{"formula": "ring opening of adsorbed cyclo[CCCHCHCH] to adsorbed CHCHCHCC on Si-terminated NbSi2(10-12)", "xc": "harmonic transition-state theory on RPBE//rev-vdW-DF2", "remark": "the surface itself rearranges", "log10 of the forward rate constant in s⁻¹ (200 °C)": -3.2, "log10 of the forward rate constant in s⁻¹ (300 °C)": -0.2, "log10 of the forward rate constant in s⁻¹ (400 °C)": 1.9}
{"formula": "reaction Ru(CF3C(O)CC(CF3)O)(hfac)* → Ru(hfac)* + CF3C(O)CC(CF3)O* on Ru(0001)", "case": "hfac: hexafluoroacetylacetonate", "xc": "harmonic transition-state theory on optB88-vdW//rev-vdW-DF2", "remark": "the same calculation in rev-vdW-DF2 missed its lab check on barriers; the barrier may be too low, as DFT didn't follow the whole path; DFT didn't follow the whole path", "log10 of the forward rate constant in s⁻¹ (200 °C)": 3.4, "log10 of the forward rate constant in s⁻¹ (300 °C)": 5.2, "log10 of the forward rate constant in s⁻¹ (400 °C)": 6.4, "log10 of the backward rate constant in s⁻¹ (300 °C, per site at unit coverages)": 7.2}
{"formula": "reaction CH2CH(a) → C2H2(a) + H(a) on RhSi(011) in the MnP structure with Si termination (axes b < a < c)", "xc": "harmonic transition-state theory on RPBE//rev-vdW-DF2", "log10 of the forward rate constant in s⁻¹ (200 °C)": -2.4, "log10 of the forward rate constant in s⁻¹ (300 °C)": 0.1, "log10 of the forward rate constant in s⁻¹ (400 °C)": 1.8, "log10 of the backward rate constant in s⁻¹ (300 °C, per site at unit coverages)": 3.1}
{"formula": "dissociation of adsorbed N2H4 into adsorbed NH2NH and H on NH-precovered Ir(111) (7.8 NH per nm²)", "case": "simulation cell of 1.03 nm² in the surface plane", "xc": "harmonic transition-state theory on optB88-vdW//rev-vdW-DF2", "remark": "the same calculation in rev-vdW-DF2 missed its lab check on clean surfaces' barriers; the layer rearranges into a higher form than its reference, and a lower one may exist", "log10 of the forward rate constant in s⁻¹ (200 °C)": 5.0, "log10 of the forward rate constant in s⁻¹ (300 °C)": 6.3, "log10 of the forward rate constant in s⁻¹ (400 °C)": 7.3, "log10 of the backward rate constant in s⁻¹ (300 °C, per site at unit coverages)": 6.2}
{"formula": "step in which adsorbed CH2CO and adsorbed O react to give adsorbed CHCO and adsorbed OH on Pt(111)", "xc": "harmonic transition-state theory on optB88-vdW//rev-vdW-DF2", "remark": "the same calculation in rev-vdW-DF2 missed its lab check on barriers", "log10 of the forward rate constant in s⁻¹ (200 °C, per site at unit coverages)": 0.6, "log10 of the forward rate constant in s⁻¹ (300 °C, per site at unit coverages)": 2.8, "log10 of the forward rate constant in s⁻¹ (400 °C, per site at unit coverages)": 4.3, "log10 of the backward rate constant in s⁻¹ (300 °C, per site at unit coverages)": 2.9}
{"formula": "dissociation of adsorbed HfNBr into adsorbed HfN and Br on Hf/N-terminated HfN(100)", "xc": "harmonic transition-state theory on optB88-vdW//rev-vdW-DF2", "remark": "the same calculation in rev-vdW-DF2 missed its lab check on barriers; the program warned about an electronic state", "log10 of the forward rate constant in s⁻¹ (200 °C)": 7.0, "log10 of the forward rate constant in s⁻¹ (300 °C)": 7.9, "log10 of the forward rate constant in s⁻¹ (400 °C)": 8.6, "log10 of the backward rate constant in s⁻¹ (300 °C, per site at unit coverages)": 10.7}
{"formula": "Co(CH2CHCH)(CO)3* → Co(CO)3* + CH2CHCH* on Si-terminated CoSi2(111)", "xc": "harmonic transition-state theory on rev-vdW-DF2", "remark": "this method missed its lab check on barriers; further bonds break past the saddle", "log10 of the forward rate constant in s⁻¹ (200 °C)": 8.7, "log10 of the forward rate constant in s⁻¹ (300 °C)": 9.4, "log10 of the forward rate constant in s⁻¹ (400 °C)": 9.9, "log10 of the backward rate constant in s⁻¹ (300 °C, per site at unit coverages)": 4.1}
{"formula": "the reaction SiHI2* → SiHI* + I* on Si-terminated NiSi2(111)", "xc": "harmonic transition-state theory on r2SCAN+rVV10//rev-vdW-DF2", "remark": "the same calculation in rev-vdW-DF2 missed its lab check on barriers", "log10 of the forward rate constant in s⁻¹ (200 °C)": 5.4, "log10 of the forward rate constant in s⁻¹ (300 °C)": 6.7, "log10 of the forward rate constant in s⁻¹ (400 °C)": 7.5, "log10 of the backward rate constant in s⁻¹ (300 °C, per site at unit coverages)": 5.3}
{"formula": "*CHOH → *COH + *H on Mo3Si(110) (Si-terminated)", "xc": "harmonic transition-state theory on optB88-vdW//rev-vdW-DF2", "remark": "the same calculation in rev-vdW-DF2 missed its lab check on barriers", "log10 of the forward rate constant in s⁻¹ (200 °C)": 6.1, "log10 of the forward rate constant in s⁻¹ (300 °C)": 7.5, "log10 of the forward rate constant in s⁻¹ (400 °C)": 8.5, "log10 of the backward rate constant in s⁻¹ (300 °C, per site at unit coverages)": 10.9}
{"formula": "*Al(CH3)F → *Al(CH3) + *F over Mo(110)", "xc": "harmonic transition-state theory on rev-vdW-DF2", "remark": "this method missed its lab check on barriers", "log10 of the forward rate constant in s⁻¹ (200 °C)": 8.3, "log10 of the forward rate constant in s⁻¹ (300 °C)": 9.1, "log10 of the forward rate constant in s⁻¹ (400 °C)": 9.7, "log10 of the backward rate constant in s⁻¹ (300 °C, per site at unit coverages)": 10.3}
{"formula": "reaction RhCp(CO)2* → Rh(CO)2* + (Cp)* on Rh(111) precovered with 1.9 (Cp) per nm²", "case": "simulation cell of 1.57 nm² in the surface plane", "xc": "harmonic transition-state theory on rev-vdW-DF2", "remark": "this method missed its lab check on clean surfaces' barriers; DFT didn't follow the whole path; may be too fast, as any rise to the separated fragments isn't counted", "log10 of the forward rate constant in s⁻¹ (200 °C)": 3.1, "log10 of the forward rate constant in s⁻¹ (300 °C)": 4.6, "log10 of the forward rate constant in s⁻¹ (400 °C)": 5.7, "log10 of the reaction probability per collision from the gas (300 °C, if the layer doesn't block it)": 0.0}
{"formula": "formation of Al(N(CH3)2)2Cl* and TiCl3* from Al(N(CH3)2)2* and TiCl4* on the Al termination of Al3Ti(110)", "xc": "harmonic transition-state theory on optB88-vdW//rev-vdW-DF2", "remark": "the same calculation in rev-vdW-DF2 missed its lab check on barriers", "log10 of the forward rate constant in s⁻¹ (200 °C, per site at unit coverages)": 5.5, "log10 of the forward rate constant in s⁻¹ (300 °C, per site at unit coverages)": 6.7, "log10 of the forward rate constant in s⁻¹ (400 °C, per site at unit coverages)": 7.6, "log10 of the backward rate constant in s⁻¹ (300 °C, per site at unit coverages)": 7.1}